When the F-43m BAs host with sulfur incorporated at 1.56% of the arsenic lattice positions (5.7×10²⁰ cm⁻³) (periodic charge-neutral doping, pristine r2SCAN lattice constants, SOC not included) is calculated with TASK on r²SCAN geometries (remark: the same calculation in HSE06 missed its lab check), the calculated change in the band gap (undoped host with as many electrons in jellium) is -0.010 eV, the optical effective mass (undoped host with as many electrons in jellium) is 0.312 m_e and the unscreened plasma energy (undoped host with as many electrons in jellium) is 1.59 eV.
We ran HSE06 on r²SCAN geometries on MgZnO2 (Pmc21) with 12.5% of the Zn sites occupied by Al (2.6×10²¹ cm⁻³) (ordered alloy, periodically repeated neutral dopants, lattice constants fixed at the undoped r2SCAN values, no SOC) (remark: this method missed its lab check) and found that its calculated change in the band gap (undoped host with as many electrons in jellium) is -0.304 eV, its rise of the absorption edge (undoped host with as many electrons in jellium) is 1.417 eV, its optical effective mass (undoped host with as many electrons in jellium) is 0.547 m_e and its unscreened plasma energy (undoped host with as many electrons in jellium) is 2.58 eV.
When heavily beryllium-doped 3C-SiC (F-43m, doping concentration 1.5×10²¹ cm⁻³, 3.12% Si-site substitution) (neutral dopants in a periodic supercell, lattice constants fixed at the undoped r2SCAN values, 3m site symmetry, without SOC) is calculated with LAK on r²SCAN geometries (remark: the same calculation in HSE06 missed its lab check; another form is close in energy, and other methods may prefer it), the calculated change in the band gap (undoped host with as many holes in jellium) is 0.041 eV, the optical effective mass (undoped host with as many holes in jellium) is 0.713 m_e and the unscreened plasma energy (undoped host with as many holes in jellium) is 1.71 eV.
We ran DFT (r2SCAN) on MgZnO2 (Pmc21) with 6.25% of the O sites occupied by F (2.6×10²¹ cm⁻³) (ordered alloy, periodic array of neutral dopants, site beside 2 Mg and 2 Zn, at the undoped r2SCAN lattice, site symmetry m, no spin-orbit coupling) (remark: the same calculation in HSE06 missed its lab check; another form is close in energy, and other methods may prefer it) and found that its calculated change in the band gap (undoped host with as many electrons in jellium) is -0.062 eV, its rise of the absorption edge (undoped host with as many electrons in jellium) is 1.539 eV, its optical effective mass (undoped host with as many electrons in jellium) is 0.599 m_e and its unscreened plasma energy (undoped host with as many electrons in jellium) is 2.47 eV.
When the F-43m AlAs host with sulfur incorporated at 3.12% of the arsenic lattice positions (6.8×10²⁰ cm⁻³) (periodic charge-neutral doping, pristine r2SCAN lattice constants, SOC not included) is calculated with TASK on r²SCAN geometries (remark: the same calculation in HSE06 missed its lab check), the calculated change in the band gap (undoped host with as many electrons in jellium) is -0.054 eV, the optical effective mass (undoped host with as many electrons in jellium) is 0.383 m_e and the unscreened plasma energy (undoped host with as many electrons in jellium) is 1.57 eV.
When hexagonal wurtzite CdSe (P6₃mc) containing 2.4×10²⁰ Br per cm³ on Se sites, 1.39% of them (periodically repeated neutral impurity, at the pure host's r2SCAN+rVV10 lattice constants, SOC not included) is calculated with LAK on r²SCAN geometries (remark: the same calculation in HSE06 missed its lab check), the calculated change in the band gap (undoped host with as many electrons in jellium) is -0.001 eV, the rise of the absorption edge (undoped host with as many electrons in jellium) is 0.828 eV, the optical effective mass (undoped host with as many electrons in jellium) is 0.269 m_e and the unscreened plasma energy (undoped host with as many electrons in jellium) is 1.12 eV.
When GaAlAs2 (space group P-4m2) with 12.5% of the Ga atoms replaced by Mg (1.4×10²¹ cm⁻³) (ordered alloy, periodically repeated neutral dopants, lattice constants fixed at the undoped r2SCAN values, no SOC) is calculated with TASK on r²SCAN geometries (remark: the same calculation in HSE06 missed its lab check), the calculated change in the band gap (undoped host with as many holes in jellium) is 0.029 eV, the optical effective mass (undoped host with as many holes in jellium) is 0.507 m_e and the unscreened plasma energy (undoped host with as many holes in jellium) is 1.93 eV.
We ran HSE06 on r²SCAN geometries on Zn2SnO4 (P4122) doped with 1.5×10^21 cm^-3 In on Zn sites (6.25% substitution) (neutral dopants periodically arranged on sites of symmetry 2 with 6-fold oxygen coordination, undoped lattice constants from r2SCAN, SOC omitted) (remark: this method missed its lab check; another form is close in energy, and other methods may prefer it) and found that its calculated change in the band gap (undoped host with as many electrons in jellium) is -0.165 eV, its rise of the absorption edge (undoped host with as many electrons in jellium) is 1.274 eV, its optical effective mass (undoped host with as many electrons in jellium) is 0.440 m_e and its unscreened plasma energy (undoped host with as many electrons in jellium) is 2.20 eV.
When MgZnO2 (Pmc21) with 6.25% of the Zn sites occupied by Ga (1.3×10²¹ cm⁻³) (ordered alloy, periodically repeated neutral dopants, lattice constants fixed at the undoped r2SCAN values, no SOC) is calculated with TASK on r²SCAN geometries (remark: the same calculation in HSE06 missed its lab check), the calculated change in the band gap (undoped host with as many electrons in jellium) is -0.095 eV, the rise of the absorption edge (undoped host with as many electrons in jellium) is 0.948 eV, the optical effective mass (undoped host with as many electrons in jellium) is 0.512 m_e and the unscreened plasma energy (undoped host with as many electrons in jellium) is 1.89 eV.
We ran HSE06 on r²SCAN geometries on the F-43m BP host with tin incorporated at 1.56% of the boron lattice positions (6.7×10²⁰ cm⁻³) (periodic charge-neutral doping, pristine r2SCAN lattice constants, SOC not included) (remark: this method missed its lab check) and found that its calculated change in the band gap (undoped host with as many electrons in jellium) is -0.021 eV, its optical effective mass (undoped host with as many electrons in jellium) is 0.368 m_e and its unscreened plasma energy (undoped host with as many electrons in jellium) is 1.58 eV.
We ran HSE06 on r²SCAN geometries on InAlP2 (space group P-4m2) in which Mg replaces 6.25% of the In atoms (6.8×10²⁰ cm⁻³) (ordered alloy, periodically repeated neutral dopants, lattice constants fixed at the undoped r2SCAN values, no SOC) (remark: this method missed its lab check) and found that its calculated change in the band gap (undoped host with as many holes in jellium) is -0.005 eV, its optical effective mass (undoped host with as many holes in jellium) is 0.621 m_e and its unscreened plasma energy (undoped host with as many holes in jellium) is 1.23 eV.
We ran HSE06 on r²SCAN geometries on Si3Ge (space group P-4m2) in which In replaces 3.12% of the Ge atoms (3.8×10²⁰ cm⁻³) (ordered alloy, periodically repeated neutral dopants, lattice constants fixed at the undoped r2SCAN values, no SOC) (remark: this method missed its lab check) and found that its calculated change in the band gap (undoped host with as many holes in jellium) is -0.011 eV, its optical effective mass (undoped host with as many holes in jellium) is 0.328 m_e and its unscreened plasma energy (undoped host with as many holes in jellium) is 1.26 eV.
When SiGe (F-43m) with V on 6.25% of the Ge sites (1.5×10²¹ cm⁻³) (ordered alloy, periodic array of neutral dopants, at the undoped r2SCAN lattice, no spin-orbit coupling) is calculated with DFT (r2SCAN) (remark: the same calculation in HSE06 missed its lab check), the calculated change in the band gap (undoped host with as many holes in jellium) is 0.032 eV, the optical effective mass (undoped host with as many holes in jellium) is 0.349 m_e and the unscreened plasma energy (undoped host with as many holes in jellium) is 2.41 eV.
We ran DFT (r2SCAN) on In2O3 (Ia-3) doped on In sites at an atomic ratio P/(P + In) = 6.25% (1.9×10²¹ cm⁻³) (neutral dopants periodically arranged on sites of symmetry 2 with 6-fold oxygen coordination, undoped lattice constants from r2SCAN, SOC omitted) (remark: the same calculation in HSE06 missed its lab check; the host is distorted throughout the cell) and found that its calculated change in the band gap (undoped host with as many electrons in jellium) is -0.087 eV, its rise of the absorption edge (undoped host with as many electrons in jellium) is 2.270 eV, its optical effective mass (undoped host with as many electrons in jellium) is 0.729 m_e and its unscreened plasma energy (undoped host with as many electrons in jellium) is 2.69 eV.
When Cl_O-doped TiO2 anatase (I41/amd) at 0.781% O-site occupancy (4.6×10^20 cm^-3) (neutral dopant superlattice, lattice fixed at the undoped r2SCAN value, Cs site, without SOC) is calculated with TASK on r²SCAN geometries (remark: the same calculation in HSE06 missed its lab check; another form is close in energy, and other methods may prefer it), the calculated change in the band gap (undoped host with as many electrons in jellium) is 0.027 eV, the optical effective mass (undoped host with as many electrons in jellium) is 0.812 m_e and the unscreened plasma energy (undoped host with as many electrons in jellium) is 0.881 eV.
We ran DFT (r2SCAN) on InAlP2 (P-4m2) with C on 1.56% of the P sites (3.4×10²⁰ cm⁻³) (ordered alloy, periodic array of neutral dopants, at the undoped r2SCAN lattice, no spin-orbit coupling) (remark: the same calculation in HSE06 missed its lab check) and found that its calculated change in the band gap (undoped host with as many holes in jellium) is 0.014 eV, its optical effective mass (undoped host with as many holes in jellium) is 0.590 m_e and its unscreened plasma energy (undoped host with as many holes in jellium) is 0.892 eV.
We ran HSE06 on r²SCAN geometries on the F-43m BP host with silicon incorporated at 1.56% of the boron lattice positions (6.7×10²⁰ cm⁻³) (periodic charge-neutral doping, pristine r2SCAN lattice constants, SOC not included) (remark: this method missed its lab check) and found that its calculated change in the band gap (undoped host with as many electrons in jellium) is -0.021 eV, its optical effective mass (undoped host with as many electrons in jellium) is 0.368 m_e and its unscreened plasma energy (undoped host with as many electrons in jellium) is 1.58 eV.
When the F-43m AlP host with sulfur incorporated at 3.12% of the phosphorus lattice positions (7.6×10²⁰ cm⁻³) (periodic charge-neutral doping, pristine r2SCAN lattice constants, SOC not included) is calculated with TASK on r²SCAN geometries (remark: the same calculation in HSE06 missed its lab check), the calculated change in the band gap (undoped host with as many electrons in jellium) is -0.049 eV, the optical effective mass (undoped host with as many electrons in jellium) is 0.400 m_e and the unscreened plasma energy (undoped host with as many electrons in jellium) is 1.62 eV.
When γ-InSe (R3m) with As on 2% of the Se sites (3.4×10²⁰ cm⁻³) (bulk layered crystal, periodic array of neutral dopants, site beside 3 In (in its layer's lower half, along z), at the undoped r2SCAN+rVV10 lattice, site symmetry 3m, no spin-orbit coupling) is calculated with LAK on r²SCAN+rVV10 geometries (remark: the same calculation in HSE06 missed its lab check; another form is close in energy, and other methods may prefer it), the calculated change in the band gap (undoped host with as many holes in jellium) is 0.007 eV, the rise of the absorption edge (undoped host with as many holes in jellium) is 0.467 eV, the optical effective mass (undoped host with as many holes in jellium) is 0.505 m_e and the unscreened plasma energy (undoped host with as many holes in jellium) is 0.963 eV.
When tin-doped α-Ga2O3, R-3c, with Sn substituting for 1.56% of the Ga atoms (6.5×10²⁰ /cm³) (periodic charge-neutral doping, pristine r2SCAN lattice constants, SOC not included) is calculated with TASK on r²SCAN geometries (remark: the same calculation in HSE06 missed its lab check), the calculated change in the band gap (undoped host with as many electrons in jellium) is -0.018 eV, the optical effective mass (undoped host with as many electrons in jellium) is 0.387 m_e and the unscreened plasma energy (undoped host with as many electrons in jellium) is 1.52 eV.
When the F-43m ZnTe host with arsenic incorporated at 3.12% of the tellurium lattice positions (5.6×10²⁰ cm⁻³) (periodically repeated neutral impurity, at the pure host's r2SCAN+rVV10 lattice constants, SOC not included) is calculated with LAK on r²SCAN geometries (remark: the same calculation in HSE06 missed its lab check), the calculated change in the band gap (undoped host with as many holes in jellium) is 0.003 eV, the rise of the absorption edge (undoped host with as many holes in jellium) is 0.293 eV, the optical effective mass (undoped host with as many holes in jellium) is 0.530 m_e and the unscreened plasma energy (undoped host with as many holes in jellium) is 1.20 eV.
When InGaZnO4 (R3m) doped with tantalum to 7.7×10²⁰ atoms/cm³ (6.25% of the zinc sites) (ordered uncharged dopants of point symmetry m, crystal with separate gallium and zinc layers, r2SCAN-optimized lattice of the undoped material, spin-orbit effects ignored) is calculated with LAK on r²SCAN geometries (remark: the same calculation in HSE06 missed its lab check), the calculated change in the band gap (undoped host with as many electrons in jellium) is 0.030 eV, the rise of the absorption edge (undoped host with as many electrons in jellium) is 1.748 eV, the optical effective mass (undoped host with as many electrons in jellium) is 0.597 m_e and the unscreened plasma energy (undoped host with as many electrons in jellium) is 2.31 eV.
When Zn-site-doped ZnO (P63mc, [As]/([As]+[Zn]) = 6.25%, N_As = 2.6×10²¹ cm⁻³) (neutral dopant superlattice, lattice fixed at the undoped r2SCAN value, Cs site, without SOC) is calculated with TASK on r²SCAN geometries (remark: the same calculation in HSE06 missed its lab check), the calculated change in the band gap (undoped host with as many electrons in jellium) is -0.145 eV, the rise of the absorption edge (undoped host with as many electrons in jellium) is 1.833 eV, the optical effective mass (undoped host with as many electrons in jellium) is 0.556 m_e and the unscreened plasma energy (undoped host with as many electrons in jellium) is 2.56 eV.
When Zn2SnO4 (P4122) with Sb at 3.12% of the Zn positions and a dopant density of 7.7×10^20 cm^-3 (neutral dopants periodically arranged on sites of symmetry 2 with 4-fold oxygen coordination, undoped lattice constants from r2SCAN, SOC omitted) is calculated with TASK on r²SCAN geometries (remark: the same calculation in HSE06 missed its lab check), the calculated change in the band gap (undoped host with as many electrons in jellium) is -0.028 eV, the rise of the absorption edge (undoped host with as many electrons in jellium) is 0.858 eV, the optical effective mass (undoped host with as many electrons in jellium) is 0.414 m_e and the unscreened plasma energy (undoped host with as many electrons in jellium) is 1.60 eV.
When the F-43m GaSb host with germanium incorporated at 1.56% of the gallium lattice positions (2.7×10²⁰ cm⁻³) (periodically repeated neutral impurity, at the pure host's r2SCAN+rVV10 lattice constants, SOC not included) is calculated with DFT (r2SCAN) (remark: the same calculation in HSE06 missed its lab check), the calculated change in the band gap (undoped host with as many electrons in jellium) is 0.000 eV.
We ran TASK on r²SCAN+rVV10 geometries on 2H-WSe2 (P63/mmc) with Sb on 1% of the Se sites (3.2×10²⁰ cm⁻³) (bulk layered crystal, periodic array of neutral dopants, at the undoped r2SCAN+rVV10 lattice, no spin-orbit coupling) (remark: the same calculation in HSE06 missed its lab check) and found that its calculated change in the band gap (undoped host with as many holes in jellium) is 0.002 eV.